First-principles data

## HfSiO4(100)–Ir(111) interface
r2SCAN+rVV10 results
interfacial distance: 2.02 angstrom

## NaYS2(0001) (R-3m)/AlAs(111)A (F-43m), lattice match 3
r2SCAN+rVV10 results
W_sep: 0.832 J/m^2
shortest nearest-neighbour distance across the interface: 2.52 angstrom
potential step due to the interface dipole: -3.35 eV

## In0.875Ga0.125As0.5P0.5/In0.3125Ga0.6875As0.5P0.5 heterojunction grown on InP(001)
HSE06+SOC results
CBO (In0.3125Ga0.6875As0.5P0.5 − In0.875Ga0.125As0.5P0.5): 0.216 eV
VBO (In0.875Ga0.125As0.5P0.5 − In0.3125Ga0.6875As0.5P0.5): -0.137 eV
calculated band gap Eg of In0.875Ga0.125As0.5P0.5: 0.872 eV
calculated band gap Eg of In0.3125Ga0.6875As0.5P0.5: 0.951 eV

## Pt6Si5(001) (P21/m)/BeS(110) (F-43m), lattice match 3
r2SCAN+rVV10 results
remark: this method failed a lab check: work of separation
W_sep: 0.821 J/m^2

## a-Ba0.7La0.3O1.15/GaN interface
r2SCAN results
remark: a learned potential made the glass
density of the dielectric: 5.26 g/cm^3
optical permittivity of the dielectric: 3.66

## LaP(100) (Fm-3m)/AgAlSe2(101) (I-42d) heterointerface
r2SCAN+rVV10 with HSE06 band edges results
VBO (LaP − AgAlSe2): 0.625 eV
CBO (LaP − AgAlSe2): -1.61 eV

## Pt2Si(101) (I4/mmm)/Gd3BiO3(20-1) (C2/m), lattice match 2
r2SCAN+rVV10 results
remark: this method failed a lab check: work of separation
W_sep: 2.39 J/m^2

## DyCl3(021) (Cmcm)/MoSe2(0001) (P63/mmc) heterointerface
r2SCAN+rVV10 with HSE06 band edges results
remark: 4f levels left out
VBO (DyCl3 − MoSe2): -3.17 eV
CBO (DyCl3 − MoSe2): 0.214 eV

## film of Pt(100) (Fm-3m) on CuInO2(11-20) (R-3m)
r2SCAN+rVV10 with HSE06 band edges results
remark: this method failed a lab check: a barrier's change between two metals on one substrate
n-type barrier height: 0.733 eV
p-type barrier height: 0.954 eV

## BaO2(001) (I4/mmm)/LiF(100) (Fm-3m)
r2SCAN+rVV10 results
W_sep: 0.347 J/m^2
shortest nearest-neighbour distance across the interface: 2.42 angstrom
potential step due to the interface dipole: 0.0406 eV

## Fddd TiGe2(010) on P-3m1 BaMg2P2(10-11), fit 3
r2SCAN+rVV10 with HSE06 band edges results
remark: this method failed a lab check: a barrier's change between two metals on one substrate
n-type barrier height: 0.439 eV
p-type barrier height: 1.32 eV

## Bi2S3(100) (Pnma)/TiO2(112) (I41/amd) heterointerface
r2SCAN+rVV10 with HSE06 band edges results
VBO (Bi2S3 − TiO2): 2.06 eV
CBO (Bi2S3 − TiO2): 0.0947 eV

## Li2O(111)–Bi(0001) interface
r2SCAN+rVV10 results
interfacial distance: 2.90 angstrom

## C2/m TaTe2(20-1) on Fm-3m PaN(110)
r2SCAN+rVV10 results
W_sep: 1.55 J/m^2
shortest nearest-neighbour distance across the interface: 3.17 angstrom
contact potential difference (CPD): 2.00 eV

## Pt(110) (Fm-3m)/GdTaO4(001) (P2/c)
r2SCAN+rVV10 results
remark: this method failed a lab check: work of separation
W_sep: 1.43 J/m^2

## Ni3Hf on top of a-HfO2
r2SCAN results
remark: a learned potential made the glass
metal work function after separation from the dielectric: 3.96 eV
unrelaxed W_sep: 2.76 J/m^2

## Pb(110) (Fm-3m)/TeO3(01-12) (R-3c)
r2SCAN+rVV10 results
remark: this method failed a lab check: work of separation
W_sep: 2.52 J/m^2

## bilayer with HfS2 on top of MoTe2
HSE06 with r2SCAN's spin-orbit shift results
calculated band gap Eg of MoTe2: 1.37 eV
calculated band gap Eg of HfS2: 2.01 eV

## film of WN(0001) (P-6m2) on BaAgSb(0001) (P63/mmc)
r2SCAN+rVV10 with HSE06 band edges results
remark: this method failed a lab check: a barrier's change between two metals on one substrate
n-type barrier height: 0.863 eV
p-type barrier height: -0.508 eV

## bilayer with SnS on top of GaS
r2SCAN+rVV10 with HSE06 band edges results
remark: this method failed a lab check: barrier for holes
VBO (GaS − SnS): -1.74 eV

## SrSiO3(10-1) (C2/c)/Sb2Te3(0001) (R-3m)
r2SCAN+rVV10 results
W_sep: 0.294 J/m^2
shortest nearest-neighbour distance across the interface: 3.00 angstrom
potential step due to the interface dipole: -0.0381 eV

## film of Fe(110) (Im-3m) on CuInTe2(110) (I-42d)
r2SCAN+rVV10 with HSE06 band edges results
remark: this method failed a lab check: a barrier's change between two metals on one substrate
n-type barrier height: 0.179 eV
p-type barrier height: 0.652 eV

## TiAl(101) (P4/mmm)/ZnSe(110) (F-43m), lattice match 2
r2SCAN+rVV10 results
shortest nearest-neighbour distance across the interface: 2.47 angstrom
potential step due to the interface dipole: 0.195 eV

## ScB2(10-11) (P6/mmm)/TaN(100) (Fm-3m)
r2SCAN+rVV10 results
W_sep: 2.66 J/m^2
shortest nearest-neighbour distance across the interface: 2.35 angstrom
contact potential difference (CPD): 0.648 eV